First-principles data

[DFT (r2SCAN)] amorphous In-Ga-Zn oxide (In:Ga:Zn = 3:2:1), Zn atom (bonded to 4 O; 3.99 Å from the defect) at an O vacancy holding two H (charge +2; as one H on metal and a hydroxyl; the missing O was bonded to 2 In and 1 Zn; nearest metals In at 1.9 Å, Zn at 2.3 Å, In at 2.6 Å, Ga at 2.9 Å and Ga at 3.3 Å) (remark: not checked against measurements; a learned potential made the glass; without the cell's charged background, about 0.2 eV higher per unit of positive charge; with the core hole its sign may differ): Zn 1s binding energy shift without final-state effects, relative to the Zn average in the defect-free film = 0.53 eV, initial-state ΔBE(Zn 1s) vs. the same atom without the defect = 0.01 eV
[PBE0-D3(BJ)] the gas-phase reaction SiMe3(OMe) + NH3 → SiMe2(NH2)(OMe) + CH4 (remark: not checked against measurements; the barrier from the reactants' complex may be much higher): ΔH‡ (298 K), one step, relative to separated reactants = 185.5 kJ mol⁻¹, ΔS‡ (298 K, 1 bar), one step, relative to separated reactants = -154 J/(mol K)